At the transition-state theory on optB88-vdW//r2SCAN+rVV10 level, the reaction [C6H5S]* + MoO2Cl2 → Cl* + [C6H5S]MoO2Cl at a full inhibitor layer of benzenethiol (bound by PhSH + NH2* → C6H5S* + NH3; 3.4 per nm²), less one molecule per cell, on amorphous Si3N4 with 4.3 NH2 and 4.3 NH per nm² (1.16 nm² cell, gas at 10 Pa) (remark: not checked against measurements; its edge-sharing tetrahedra may be unusually reactive; one patch of a glass that a learned potential made; the slab has a lower form; with estimated vibrations) shows a common logarithm of the net per-site reaction rate in s⁻¹ at 250 °C, competition from other reactions ignored of -9.3, a common logarithm of the net per-site reaction rate in s⁻¹ at 400 °C, competition from other reactions ignored of -7.3 and a common logarithm of the net per-site reaction rate in s⁻¹ at 550 °C, competition from other reactions ignored of -5.9.

At the transition-state theory on HSE06-D3(BJ)//r2SCAN+rVV10 level, the reaction O-H* + MoO2Cl2 → O-MoO2Cl* + HCl at a full inhibitor layer of acetylacetone (enol) (bound by Hacac + OH* → C5H7O2* + H2O; 3.6 per nm²), less one molecule per cell, on a-Al2O3 slab with 7.2 surface OH per nm² (A = 1.11 nm², P = 10 Pa) (remark: not checked against measurements; from a constrained structure, not a true saddle; one patch of a glass that a learned potential made; the slab has a lower form; the top may be a constrained point on the way into the layer; with estimated vibrations) shows a common logarithm of the net per-site reaction rate in s⁻¹ at 250 °C, competition from other reactions ignored of 0.4, a common logarithm of the net per-site reaction rate in s⁻¹ at 400 °C, competition from other reactions ignored of 0.2 and a common logarithm of the net per-site reaction rate in s⁻¹ at 550 °C, competition from other reactions ignored of 0.2.

According to transition-state theory on r2SCAN+rVV10, the reaction O-H* + MoOCl4 → O-MoOCl3* + HCl at a full inhibitor layer of trimethoxy(propyl)silane (bound by Si(nPr)(OMe)3 + H* → SiC5H13O2* + CH4O; 2.8 per nm²) on amorphous SiO2 with 4.1 OH per nm² (1.45 nm² cell, gas at 10 Pa) (remark: not checked against measurements; one patch of a glass that a learned potential made; the slab has a lower form; with estimated vibrations) has a common logarithm of the net per-site reaction rate in s⁻¹ at 250 °C, competition from other reactions ignored of -24.1, a common logarithm of the net per-site reaction rate in s⁻¹ at 400 °C, competition from other reactions ignored of -19.0 and a common logarithm of the net per-site reaction rate in s⁻¹ at 550 °C, competition from other reactions ignored of -15.7.

According to transition-state theory on r2SCAN+rVV10, the reaction [C4H9S]* + Ru(tmm)(CO)3 → [C4H9S]Ru(tmm)(CO)2* + CO (Ru(tmm)(CO)3 = tricarbonyl(trimethylenemethane)ruthenium) at a full inhibitor layer of butanethiol (bound by BuSH → C4H9S* + ½ H2; 5.6 per nm²) on TiN(100) (clean surface) (A = 1.78 nm², P = 10 Pa) (remark: not checked against measurements; from a constrained structure, not a true saddle; its electronic state is in doubt; the final products' energy is unknown; the reference layer relaxed to a lower form; with estimated vibrations) has a common logarithm of the net per-site reaction rate in s⁻¹ at 150 °C, competition from other reactions ignored of -59.2, a common logarithm of the net per-site reaction rate in s⁻¹ at 250 °C, competition from other reactions ignored of -48.4 and a common logarithm of the net per-site reaction rate in s⁻¹ at 350 °C, competition from other reactions ignored of -41.0.

At the transition-state theory on r2SCAN+rVV10 level, the reaction RuO4 → RuO3* + O* at a full inhibitor layer of pyridine (bound by pyridine → C5H4N* + ½ H2; 4.7 per nm²), less one molecule per cell, on clean (111) surface of copper (A = 1.48 nm², P = 10 Pa) (remark: not checked against measurements; the product can fall back, so it assumes a further step that takes 1 s; with estimated vibrations) shows a common logarithm of the net per-site reaction rate in s⁻¹ at 150 °C, competition from other reactions ignored of -1.4, a common logarithm of the net per-site reaction rate in s⁻¹ at 250 °C, competition from other reactions ignored of -1.0 and a common logarithm of the net per-site reaction rate in s⁻¹ at 350 °C, competition from other reactions ignored of -0.7.

At the transition-state theory on rev-vdW-DF2//r2SCAN+rVV10 level, the reaction HfCp(NMe2)3 → C11H22HfN3* + H* (by C-H scission; HfCp(NMe2)3 = (cyclopentadienyl)tris(dimethylamido)hafnium) at a full inhibitor layer of thiophene (bound by thiophene → C4H4S*; 2.5 per nm²) on clean (0001) surface of ruthenium (A = 1.57 nm², P = 10 Pa) (remark: not checked against measurements; assumes that the H is carried off; with estimated vibrations) shows a common logarithm of the net per-site reaction rate in s⁻¹ at 150 °C, competition from other reactions ignored of -4.5, a common logarithm of the net per-site reaction rate in s⁻¹ at 250 °C, competition from other reactions ignored of -5.1 and a common logarithm of the net per-site reaction rate in s⁻¹ at 350 °C, competition from other reactions ignored of -5.4.

At the transition-state theory on rev-vdW-DF2//r2SCAN+rVV10 level, the reaction Mo(CO)6 → Mo(CO)5* + CO* at a full inhibitor layer of butanal (bound by butanal → C4H7O* + ½ H2; 4.0 per nm²), less one molecule per cell, on clean (110) surface of tungsten (A = 1.48 nm², P = 10 Pa) (remark: not checked against measurements; an upper limit; with estimated vibrations) shows a common logarithm of the net per-site reaction rate in s⁻¹ at 150 °C, competition from other reactions ignored of 4.2, a common logarithm of the net per-site reaction rate in s⁻¹ at 250 °C, competition from other reactions ignored of 4.2 and a common logarithm of the net per-site reaction rate in s⁻¹ at 350 °C, competition from other reactions ignored of 4.1.

According to transition-state theory on rev-vdW-DF2//r2SCAN+rVV10, the reaction O-H* + HfCp2Cl2 → O-Hf(C5H5)2Cl* + HCl (HfCp2Cl2 = dichlorobis(cyclopentadienyl)hafnium) at a full inhibitor layer of acetic acid (bound by AcOH + OH* → C2H3O2* + H2O; 6.7 per nm²), less one molecule per cell, on a-HfO2 slab with 6.7 surface OH per nm² (A = 1.19 nm², P = 10 Pa) (remark: not checked against measurements; a lower path may exist; a surface atom is drawn up, over an unknown barrier; an unconfirmed saddle; one patch of a glass that a learned potential made; with estimated vibrations) has a common logarithm of the net per-site reaction rate in s⁻¹ at 150 °C, competition from other reactions ignored of -16.9, a common logarithm of the net per-site reaction rate in s⁻¹ at 250 °C, competition from other reactions ignored of -13.8 and a common logarithm of the net per-site reaction rate in s⁻¹ at 350 °C, competition from other reactions ignored of -11.6.